Simulation summary

We ran r2SCAN on the Σ33 (441)[1-10] symmetric tilt grain boundary in fcc Ir (remark: may include another fault beside the boundary) and found that its closest Ir-Ir approach is 2.48 Å.